Al$_{2}$BiP [#122] was studied in r2SCAN and r2SCAN+rVV10 (remark: signs depend on the cell's orientation), where its ionic contribution to the electro-optic coefficient r$_{41}$ equals -0.44 pm/V and its ionic contribution to the electro-optic coefficient r$_{63}$ equals -0.69 pm/V.
Within r²SCAN, AgCuAl$_{2}$S$_{4}$ [#121] (remark: signs depend on the cell's orientation) is found to have an ionic contribution to the electro-optic coefficient r$_{63}$ of 0.25 pm/V and an ionic contribution to the electro-optic coefficient r$_{41}$ of 0.69 pm/V.
ZnGaAlF$_{6}$ [#149] was studied in r²SCAN (remark: signs depend on the cell's orientation), where its ionic contribution to the electro-optic coefficient r$_{41}$ equals -0.89 pm/V and its ionic contribution to the electro-optic coefficient r$_{22}$ equals -0.38 pm/V.
wurtzite GeSi was studied in r²SCAN (remark: signs depend on the cell's orientation), where its ionic contribution to the electro-optic coefficient r$_{33}$ equals -0.07 pm/V, its ionic contribution to the electro-optic coefficient r$_{13}$ equals 0.01 pm/V and its ionic contribution to the electro-optic coefficient r$_{51}$ equals 0.02 pm/V.